First-principles data

crystal; symmetry; functional; result
LaEu2PdPt2Pb3; Amm2; DFT (r2SCAN); "principal component of the electric field gradient at the lanthanum site 4.77 ×10²¹ V/m²; EFG asymmetry parameter η at the Eu site 0.13"
MgNb2Ir3; P4/mmm; DFT (r2SCAN); principal component of the electric field gradient at the niobium site 0.24 ×10²¹ V/m²